| formula | symmetry | system | functional | remark | result |
|---|---|---|---|---|---|
| Mn4Co4BiSb3 | #215 | lattice parameters set to Mn4Rh4BiSb3 values | DFT (r2SCAN) | doubtful: the cells may be in different spin or electronic states, so their differences needn't come from the stated change | wavenumber of the lowest-lying optical phonon at the Brillouin zone centre (negative if imaginary) -169.2 cm-1 |
| W3NbC4 | #35 | - | PET-MAD-S 1.6 (machine-learned potential) | - | wavenumber of the lowest-lying optical phonon at the Brillouin zone centre (negative if imaginary) 166.2 cm-1 |
| K3MgCdBiO6 | C2 | - | PET-OMat-S (machine-learned potential) | - | wavenumber of the lowest-lying optical phonon at the Brillouin zone centre (negative if imaginary) 90.29 cm-1 |
| MgPbSeS | #109 | - | DFT-PBEsol | - | wavenumber of the lowest-lying optical phonon at the Brillouin zone centre (negative if imaginary) -103.9 cm-1 |
| Rb2CaMgF6 | #225 | - | HISS | - | wavenumber of the lowest-lying optical phonon at the Brillouin zone centre (negative if imaginary) 77.51 cm-1 |
| Sc6SiGeC2 | #225 | - | DFT (r2SCAN) | - | wavenumber of the lowest-lying optical phonon at the Brillouin zone centre (negative if imaginary) 81.88 cm-1 |
| SrCaPb2O6 | #26 | - | DFT (r2SCAN) | - | wavenumber of the lowest-lying optical phonon at the Brillouin zone centre (negative if imaginary) 58.10 cm-1 |
| SnTaF6 | #225 | lattice parameters set to FeTaF6 values | DFT (r2SCAN) | - | wavenumber of the lowest-lying optical phonon at the Brillouin zone centre (negative if imaginary) -201.1 cm-1 |
| Sr4ZnCdP2As2 | Pm | - | DFT (r2SCAN) | - | wavenumber of the lowest-lying optical phonon at the Brillouin zone centre (negative if imaginary) 49.64 cm-1 |
| TiPTe | #71 | - | PET-OMat-S (machine-learned potential) | - | wavenumber of the lowest-lying optical phonon at the Brillouin zone centre (negative if imaginary) 97.36 cm-1 |
| LaPt2Zn3 | #191 | - | hybrid DFT (HSE06) | - | wavenumber of the lowest-lying optical phonon at the Brillouin zone centre (negative if imaginary) 90.05 cm-1 |
| 1T-SiTe2 | - | under biaxial strain of +1.2% in the (0001) plane | DFT (LDA) | - | wavenumber of the lowest-lying optical phonon at the Brillouin zone centre (negative if imaginary) 84.19 cm-1 |
| KTaO3 | Pm-3m | -1.2% uniaxial strain along [001] | DFT-PBEsol | doubtful: two programs disagree under PBEsol | wavenumber of the lowest-lying optical phonon at the Brillouin zone centre (negative if imaginary) -53.23 cm-1 |
| NaInTe2 | I-42d | - | optB88-vdW | - | wavenumber of the lowest-lying optical phonon at the Brillouin zone centre (negative if imaginary) 34.34 cm-1 |
| D019 MoIr3 | - | - | DFT (r2SCAN) | - | wavenumber of the lowest-lying optical phonon at the Brillouin zone centre (negative if imaginary) 101.3 cm-1 |
| Zr3Ti6CN2 | #12 | under biaxial strain of +2.4% in the (001) plane | DFT-PBEsol | - | wavenumber of the lowest-lying optical phonon at the Brillouin zone centre (negative if imaginary) 113.4 cm-1 |
| Al2CO | #115 | - | PET-OMat-S (machine-learned potential) | - | wavenumber of the lowest-lying optical phonon at the Brillouin zone centre (negative if imaginary) 299.9 cm-1; isotropic average of the lattice thermal conductivity tensor at room temperature 45.90 W m-1 K-1; lattice thermal conductivity perpendicular to the c axis at room temperature 51.83 W m-1 K-1; κph ∥ c at room temperature 34.05 W m-1 K-1; orientation-averaged phonon thermal conductivity at room temperature for isotopically pure material 45.98 W m-1 K-1 |
| CGe2Si5 | #156 | - | DFT (r2SCAN) | - | wavenumber of the lowest-lying optical phonon at the Brillouin zone centre (negative if imaginary) 78.04 cm-1 |
| Cd4SSe3 | Pm | -0.8% biaxial strain in the (001) plane | DFT (r2SCAN) | - | wavenumber of the lowest-lying optical phonon at the Brillouin zone centre (negative if imaginary) 32.75 cm-1 |
| YAu5 | P-62m | - | DFT-PBEsol | - | wavenumber of the lowest-lying optical phonon at the Brillouin zone centre (negative if imaginary) 45.89 cm-1; ab-plane electron-phonon resistivity at room temperature 31.07 micro-ohm cm; ρph(300 K) along c 18.64 micro-ohm cm; total EPC strength λ 0.630; electron mean free path λ (300 K) 5.684 nm |
| TiZrIn | P63/mmc | - | DFT-PBEsol | - | wavenumber of the lowest-lying optical phonon at the Brillouin zone centre (negative if imaginary) 69.92 cm-1; ab-plane electron-phonon resistivity at room temperature 89.67 micro-ohm cm; ρph(300 K) along c 29.68 micro-ohm cm; total EPC strength λ 0.622; electron mean free path λ (300 K) 2.314 nm |
| CuAlSn2O6 | R3 | - | DFT (LDA) | - | wavenumber of the lowest-lying optical phonon at the Brillouin zone centre (negative if imaginary) 95.22 cm-1 |
| Ba2MgO2Cl2 | #12 | - | DFT (r2SCAN) | - | wavenumber of the lowest-lying optical phonon at the Brillouin zone centre (negative if imaginary) -36.11 cm-1; orientationally averaged electronic relative permittivity εr,∞ 3.235; direction-averaged n(0) 1.799 |
| ScAl5N6 | #115 | under biaxial strain of +0.8% in the (110) plane | DFT-PBEsol | - | wavenumber of the lowest-lying optical phonon at the Brillouin zone centre (negative if imaginary) 119.5 cm-1; isotropic average of the lattice thermal conductivity tensor at room temperature 98.53 W m-1 K-1; lattice thermal conductivity perpendicular to the c axis at room temperature 125.6 W m-1 K-1; κph ∥ c at room temperature 44.36 W m-1 K-1; orientation-averaged phonon thermal conductivity at room temperature for isotopically pure material 98.62 W m-1 K-1 |
| Al2AgCu5 | #123 | - | DFT-PBEsol | - | wavenumber of the lowest-lying optical phonon at the Brillouin zone centre (negative if imaginary) 114.7 cm-1; ab-plane electron-phonon resistivity at room temperature 4.624 micro-ohm cm; ρph(300 K) along c 5.128 micro-ohm cm; total EPC strength λ 0.292; electron mean free path λ (300 K) 16.80 nm |
| CaPtSi | #129 | - | DFT-PBEsol | - | wavenumber of the lowest-lying optical phonon at the Brillouin zone centre (negative if imaginary) 61.15 cm-1 |
| CrB3 | R-3m | - | DFT-PBEsol | - | wavenumber of the lowest-lying optical phonon at the Brillouin zone centre (negative if imaginary) 284.7 cm-1 |
| AlInW2O8 | #164 | - | PET-OMat-S (machine-learned potential) | - | wavenumber of the lowest-lying optical phonon at the Brillouin zone centre (negative if imaginary) 28.43 cm-1 |
| Ga4Te3Se | #6 | - | HSE06+D3(BJ) | - | wavenumber of the lowest-lying optical phonon at the Brillouin zone centre (negative if imaginary) 50.38 cm-1 |
| In3GaSbAs3 | #38 | under biaxial strain of +1.2% in the (100) plane | SevenNet-0 (machine-learned potential) | - | wavenumber of the lowest-lying optical phonon at the Brillouin zone centre (negative if imaginary) 45.97 cm-1 |
| PtAl6Si2 | #189 | - | DFT-PBEsol | - | wavenumber of the lowest-lying optical phonon at the Brillouin zone centre (negative if imaginary) 86.48 cm-1; ab-plane electron-phonon resistivity at room temperature 31.64 micro-ohm cm; ρph(300 K) along c 11.14 micro-ohm cm; total EPC strength λ 0.552; electron mean free path λ (300 K) 8.137 nm |
| SrHfNb2O8 | #164 | - | DFT (r2SCAN) | - | wavenumber of the lowest-lying optical phonon at the Brillouin zone centre (negative if imaginary) -62.89 cm-1; orientationally averaged electronic relative permittivity εr,∞ 3.413; direction-averaged n(0) 1.848; signed birefringence (nε − nω) -0.038 |